{"formula": "FrBrF2", "sg": "R-3m", "xc": "DFT (r2SCAN)", "m*_DOS (electrons) [m₀]": 1.2, "conduction band effective density of states N_c at 300 K [per cm³]": 3.2e+19, "gap to the next-higher conduction band [eV]": 2.62, "hole effective mass [m₀]": 8.7, "valence-band density-of-states effective mass [m₀]": 12, "300 K effective density of valence-band states N_V [per cm³]": 9.8e+20}
{"formula": "Ag5Al", "sg": "Cm", "xc": "DFT (r2SCAN)", "mean Bader charge on silver atoms [e]": -0.19, "mean Bader charge on aluminum atoms [e]": 0.95}
{"formula": "YAuAl3", "sg": "Pnma", "xc": "DFT (r2SCAN)", "interband ε_2 at 3 eV": 21, "interband ε_2 at 5 eV": 6.6}
{"formula": "RhNbO4", "sg": "C2/m", "xc": "DFT (r2SCAN)", "m*_DOS (electrons) [m₀]": 1.4, "conduction band effective density of states N_c at 300 K [per cm³]": 4.1e+19, "gap to the next-higher conduction band [eV]": 0.03, "hole effective mass [m₀]": 0.67, "valence-band density-of-states effective mass [m₀]": 1.6, "300 K effective density of valence-band states N_V [per cm³]": 5.2e+19}
{"formula": "ordered W0.5Mo0.5Ni7", "sg": "P4/mmm", "xc": "DFT (r2SCAN)", "DOS at the Fermi level [per eV per atom]": 0.85}
{"formula": "BaMg8Ag4", "sg": "I4/mmm", "xc": "DFT (r2SCAN)", "reflectance at 450 nm [%]": 66, "reflectance at 550 nm [%]": 70, "reflectance at 633 nm [%]": 76, "reflectance at 650 nm [%]": 77}
{"formula": "kyawthuite (BiSbO4)", "xc": "GW (G0W0@r2SCAN)", "calculated direct band gap [eV]": 4.70, "quasiparticle renormalization factor Z at the VBM": 0.76, "Z factor at the conduction band edge": 0.82, "calculated band-gap energy (incl. SOC) [eV]": 4.45, "calculated direct band gap with SOC [eV]": 4.48}
{"formula": "Sb", "sg": "Pmma", "xc": "r2SCAN+rVV10", "interband ε_2 at 0.5 eV": 119, "interband ε_2 at 0.75 eV": 72, "interband ε_2 at 1 eV": 61, "interband ε_2 at 1.25 eV": 59, "interband ε_2 at 1.5 eV": 63, "interband ε_2 at 2 eV": 25}